First-principles data

compound & space group & method & reflectance (450 nm) [%] & reflectance (550 nm) [%] & reflectance (633 nm) [%] & reflectance (650 nm) [%] \\
\hline
cubic CoHfMnNb & F-43m & r²SCAN & 57 & 54 & 55 & 55 \\
CaMg2Au4In & R-3m & r²SCAN & 74 & 72 & 68 & 69 \\
tetragonal FeMo$_2$Ni & P4/mmm & r²SCAN & 61 & 62 & 62 & 62 \\
BaGa2Al2 & I4/mmm & r²SCAN & 62 & 61 & 58 & 57 \\